Calculated properties

Er2MgSi2 in P4/mbm, (201) surface by r²SCAN -> electron work function 3.78 eV
NaBaHg6 in P-6m2, (11-20) surface by r²SCAN -> electron work function 3.33 eV
Sc3Ga4 in Immm, (105) surface by GGA-PBEsol -> electron work function 3.90 eV
Lu5Ge3 in P63/mcm, (11-22) surface by r²SCAN -> electron work function 3.47 eV
CaBi2 in Cmcm, (130) surface by r2SCAN+rVV10 -> electron work function 3.70 eV
Y2Si in I4/mmm, (001) surface by r²SCAN -> electron work function 2.59 eV
TcFeAl in I4mm, (110) surface by r²SCAN -> electron work function 4.65 eV
PrOs2Si2 in I4/mmm, (001) surface by r²SCAN -> electron work function 2.13 eV